formula & symmetry & theory & remark & E$_f$ [eV per atom] & measured \\
\hline
Co$_2$PdAl$_3$ & P$\bar{3}$m1, #164 & DFT (r2SCAN) & - & -0.65 & - \\
SrAs$_2$Se$_2$S$_2$ & P1, #1 & DFT (PBEsol) & - & -0.65 & - \\
HfTiPtSe$_6$ & P3m1, #156 & optB88-vdW & doubtful: it includes the strain energy of another functional's geometry & -0.96 & - \\
MoSeTe & P63mc & DFT (r2SCAN) & doubtful: it includes the strain energy of another functional's geometry & -0.30 & - \\
Mo$_3$W$_5$ & Pmm2, #25 & PET-OMAD-S (machine-learned potential) & - & 0.10 & - \\
Tb$_2$MnCo$_3$Si$_4$ & C222, #21 & DFT (PBEsol) & - & -0.83 & - \\
Rb$_2$LiInBr$_2$Cl$_4$ & P$\bar{1}$, #2 & DFT (r2SCAN) & - & -1.85 & - \\
Hf$_2$Sn & P6$_3$/mmc, #194 & hybrid DFT (HSE06) & - & -0.33 & - \\
BeZn$_3$Se$_3$Te & Pmm2, #25 & PET-OMAD-S (machine-learned potential) & - & -0.59 & - \\
Sr2BN2I & R-3m & BEEF-vdW & - & -1.40 & - \\
Cd$_3$HgSeTe$_3$ & Amm2, #38 & DFT (PBEsol) & - & -0.24 & - \\
Ba2GaNbO6 & Fm-3m & hybrid DFT (HSE06) & doubtful: it includes the strain energy of another functional's geometry & -2.81 & - \\
Ba$_2$EuCaMg$_2$ & I4/mmm, #139 & DFT (r2SCAN) & not the ground state & -0.02 & - \\
niobium hemicarbide & Pnnm, #58 & DFT (PBEsol) & - & -0.57 & Nb2C (phase not stated): formation enthalpy = -185.8 kJ/mol (298 K) \\
InAl$_5$As$_4$Sb$_2$ & P3m1, #156 & DFT (LDA) & doubtful: it includes the strain energy of another functional's geometry & -0.30 & - \\
zinc metagermanate ilmenite & - & DFT (r2SCAN) & - & -1.76 & - \\
Nb$_2$CoIr$_3$ & R$\bar{3}$m, #166 & MS-PBEl & doubtful & -0.32 & - \\
Cd5STe2Se2 & P1 & DFT (r2SCAN) & - & -0.68 & - \\
TaNb$_3$W$_2$Mo$_2$ & I4mm, #107 & MACE-MPA-0 (machine-learned potential) & - & -0.10 & - \\
InGa$_4$Sb$_5$ & Imm2, #44 & PET-OMat-S (machine-learned potential) & - & -0.13 & - \\
TiW$_2$C$_2$ & Immm, #71 & DFT (PBEsol) & - & -0.38 & - \\
In5P3AsSb & Cm & DFT (r2SCAN) & - & -0.33 & - \\
MgPdF$_6$ & Fm$\bar{3}$m, #225 & DFT (PBEsol) & - & -2.10 & - \\
MnPtCoNi$_5$ & P4/mmm, #123 & hybrid DFT (HSE06) & - & -0.20 & - \\
Mg2ZnSe2Te & I-4m2 & hybrid DFT (HSE06) & - & -1.07 & - \\
InGa$_2$S$_2$ & R3m, #160 & SG4 & - & -0.33 & - \\
IrRhZnGa & F$\bar{4}$3m, #216 & AM05 & - & -0.50 & - \\
InGaNAs & Pmc2$_1$, #26 & DFT (r2SCAN) & - & -0.27 & - \\
Ca4Nb2O9 & P63/m & SevenNet-l3i5+D3(BJ) (machine-learned potential) & - & -2.98 & - \\
HfAlSi & P$\bar{6}$2m, #189 & DFT (r2SCAN) & - & -0.48 & - \\
In$_3$AlN$_3$As & P3m1, #156 & rMS-RPBEl & - & 0.05 & - \\
Zr$_2$Sn & P6$_3$/mmc, #194 & optB88-vdW & - & -0.48 & - \\